## hexagonal Hf₃W₃Ge₂Si in P6̄2m
r2SCAN meta-GGA results
remark: without LO-TO splitting
maximum zone-center phonon frequency (no LO-TO splitting): 435 1/cm

## wurtzite-stannite Cu₂CdSiSe₄, +3% uniaxial strain along [010]
HSE06 hybrid DFT results
remark: without LO-TO splitting
maximum zone-center phonon frequency (no LO-TO splitting): 424 1/cm